Simulation summary

HSE06 run on Ni2BiSbAs2 (P21) finished: electronic DOS in a window of about ±0.4 eV centered on the Fermi energy = 0.265 states/eV per atom
LDA run on U3Si (#140) finished: electronic DOS in a window of about ±0.4 eV centered on the Fermi energy = 2.287 states/eV per atom
SG4 run on As8O8Te3S (#123) finished: electronic DOS in a window of about ±0.4 eV centered on the Fermi energy = 0.120 states/eV per atom
r2SCAN run on Mn4CoNi7Al4 (P-43m) finished: electronic DOS in a window of about ±0.4 eV centered on the Fermi energy = 0.441 states/eV per atom, near-E_F spin polarization = -27.67 %, largest atomic spin magnetic moment = 3.644 Bohr magnetons